Simulation summary

Compound & Symmetry & Theory & Mixing enthalpy with respect to C2/m Rb$_2$PbSn$_2$Se$_4$ and C2/m Rb$_2$PbGe$_2$Se$_4$ [meV atom⁻¹] \\
\hline
monoclinic Rb2PbSnGeSe4 & #8 & r2SCAN & -3.529 \\